Computed values

gaseous Si(SiCl3)Cl, name: chloro(trichlorosilyl)silicon by G0W0@ωB97X-D3(BJ)//ωB97X-D3(BJ) -> binding energy of occupied level 1, counted from the highest, with levels of like energy grouped 9.2 eV, binding energy of occupied level 2, counted from the highest, with levels of like energy grouped 11.9 eV, binding energy of occupied level 3, counted from the highest, with levels of like energy grouped 12.2 eV, binding energy of occupied level 4, counted from the highest, with levels of like energy grouped 12.8 eV, binding energy of occupied level 5, counted from the highest, with levels of like energy grouped 13.1 eV, binding energy of occupied level 6, counted from the highest, with levels of like energy grouped 14.1 eV
scission of the Si-N bond of Si(NH₂)₃-NH₂ (a Si3N4 model cluster) by HF₂⁻ in aqueous solution, no additional explicit waters, 1 M etchant, associative alternative to the lowest path found by ωB97M-V/C-PCM//B3LYP-D4 (remark: this method missed its lab check; with so few waters the barrier may be far off; ωB97M-V's Si-N barriers are far below those from measured etch rates) -> effective activation Gibbs energy at 25 °C (maximum rise above the lowest preceding minimum, reactants included) 74.0 kJ/mol
clean Ir(111) surface, band of the symmetric C-H stretch of CH2 bonded to C and Ir (one mode per cell) at the reacting site after the step Ru(EtCp)2 → C14H17Ru* + H* (Ru(EtCp)2 dissociates at a C-H bond of an ethyl's CH3), lateral cell size 1.0 nm² by r2SCAN+rVV10 (remark: such values missed their lab check in r2SCAN+rVV10; the product may have lower forms) -> harmonic frequency 2975 1/cm, Morse-estimated fundamental ν01 2835 1/cm, harmonic vibrational frequency upon H-to-D isotopic substitution 2162 1/cm
initially clean Si(111)-(2×2) adatom–rest-atom surface after adsorption of 1.3 Cl atoms per nm², lateral cell area of 1.53 nm² by r2SCAN+rVV10 -> avg. Bader partial charge, added Cl on 1 Si -0.78 e, average Cl–Si bond length of added Cl bonded to 1 Si 2.087 angstrom
the reaction CH3CH2I* → CH2CH2I* + H* on Ru(0001) precovered with 1.3 dmbd per nm², 1.59 nm² cell, dmbd: 2,3-dimethylbutadiene by rev-vdW-DF2 (remark: this method missed its lab check on clean surfaces' barriers; a reactant or product has no intact minimum; the clean surface's cell may differ in width; the clean surface's value is doubtful; further bonds break past the saddle) -> transition-state destabilization relative to the clean surface, both energies referenced to the gas (positive = less stable) 0.18 eV
monoclinic ZrO₂ [P2₁/c], hafnium incorporated on the zirconium sublattice paired with nitrogen incorporated on the oxygen sublattice, charge +2, spin 1/2, on the O site with 3 Zr at a mean 2.09 Å, about C1 symmetry, nucleus: Hf with 6 O at 2.06 to 2.25 Å and 1 N at 2.24 Å, part of the defect, 2.24 Å from the atom with the most spin by HSE06 hybrid DFT (remark: the isotropic part lacks core polarization) -> ¹⁷⁷Hf Fermi contact hyperfine interaction -15.5 MHz, ¹⁷⁷Hf anisotropic hyperfine parameter b (A∥ = a + 2b) -0.82 MHz
the aqueous equilibrium [AsO2(H3SiO4)(OH)]⁻ + H4SiO4 ⇌ [AsO2(H3SiO4)2]⁻ + H2O, ligand, in any protonation state: silicate by ωB97M-V/SMD//B3LYP-D4 with 12 explicit outer waters (remark: not checked against measurements, and ωB97M-V/SMD's mean absolute error on binding constants is 2.5 log units) -> logarithm of the equilibrium constant (log_10 K) at 25 °C -3.3, ΔrG⦵(25 °C) 18.8 kJ/mol
m-HfO₂, zirconium incorporated on the hafnium sublattice paired with a nitrogen interstitial defect, charge +3, atom: Zr with 6 O at 1.99 to 2.31 Å and 1 N at 2.36 Å, part of the defect by r2SCAN ΔSCF (remark: such values missed their lab check, which had only other elements) -> Zr 3d XPS chemical shift vs. Zr on the Hf site (q = 0) 0.24 eV, initial-state contribution to the Zr 3d core-level shift relative to substitutional Zr on the Hf site in charge state 0 0.25 eV, final-state relaxation contribution to the Zr 3d BE shift (reference: Zr on the Hf sublattice at charge 0) -0.01 eV